Simulation summary

Within HISS, a Si dangling bond (backed by three N) with added S near the interface of SiO2 on Si3N4 (distance from interface 1 into the amorphous Si3N4: 2.0 Å) (remark: one site in one model; a lower structure may be missing; the same calculation in HSE06 missed its lab check) is found to have a transition level above valence band of amorphous Si3N4 (0/-1) of 1.99 eV.